{"compound": "Hf2Ta2CN3", "space_group": "P-3m1", "system": "(11-20) surface, 7.7 Å film", "method": "AM05", "work function [eV]": 3.6}
{"compound": "In2Hf4BN", "space_group": "P-3m1", "system": "(10-10) face, 5.8 Å film", "method": "DFT-HSE06", "calculated bandgap energy [eV]": 0.0}
{"compound": "calcium tin oxide Ca2SnO4", "space_group": "Pbam", "system": "Gd_Ca, 1 in 8", "method": "PBEsol+U", "remark": "doubtful", "net μ_spin per cell [Bohr magnetons]": 7.029, "max. atomic spin moment m_s [Bohr magnetons]": 6.859}
{"compound": "Ti-Ta-Nb-Rh compound TiTaNbRh", "space_group": "F-43m", "method": "SCAN+rVV10", "electronic density of states near the Fermi level (within about 0.4 eV) [states/eV per atom]": 0.873}
{"compound": "LaZnAl", "space_group": "C2/m", "system": "(110) surface, 3.9 Å film", "method": "DFT-HSE06", "work function [eV]": 3.3}
{"compound": "Ti2TaNbAl12", "space_group": "P4/mmm", "system": "Hg substituting for Al (next to 8 Al and 4 Nb), 8.33% Hg", "method": "r2SCAN+SOC", "electronic density of states near the Fermi level (within about 0.4 eV) [states/eV per atom]": 0.400}
{"compound": "Sc3In2Se6", "system": "(010) film, about 12 Å thick (on the ordered crystal's own axes), with Al for the outermost In", "method": "DFT-HSE06", "work function [eV]": 5.3}
{"compound": "La-Ru-Zn compound La2Ru2Zn", "space_group": "Immm", "method": "BEEF-vdW", "calculated bandgap energy [eV]": 0.0}
{"compound": "AsSeCl", "space_group": "C2/m", "system": "sheet, 2 layers", "method": "r2SCAN+D3(BJ)", "E_vac − E_VBM [eV]": 6.2}
{"compound": "Pd-Al compound Pd7Al3", "space_group": "C2/m", "system": "(110) face, 7.7 Å film", "method": "DFT-PBEsol", "work function [eV]": 4.7}
{"compound": "Sc-Fe-Pt compound Sc2FePt", "space_group": "P4/mmm", "method": "DFT-PBEsol", "min. optical phonon freq. at Γ (imag. as negative) [cm^-1]": 143.4}
{"compound": "Hf-Rh-Zn compound HfRh2Zn", "space_group": "Fm-3m", "method": "DFT-HSE06", "electronic density of states near the Fermi level (within about 0.4 eV) [states/eV per atom]": 0.166}
{"compound": "yttrium scandium tantalum oxide YScTa2O8", "space_group": "P2", "method": "mBJ", "median energy of optical transitions [eV]": 9.471}
{"compound": "gold tin germanide Au3Sn2Ge2", "space_group": "C2/m", "system": "(001) face, 6.2 Å film", "method": "DFT-PBEsol", "mean nearest-neighbour distance [angstrom]": 2.611, "slab thickness between the outermost nuclei [angstrom]": 3.742, "minimum interatomic distance [angstrom]": 2.516}
{"compound": "Ga6InAsSb6", "space_group": "P1", "system": "v_Sb (q = 0) (site 2 of 6), 42-atom cell", "method": "DFT-HSE06", "calculated HOMO-LUMO energy gap ΔE_HL [eV]": 0.000}
{"compound": "Sc-Au compound ScAu5", "space_group": "P-62m", "method": "DFT (LDA)", "electronic density of states near the Fermi level (within about 0.4 eV) [states/eV per atom]": 0.503}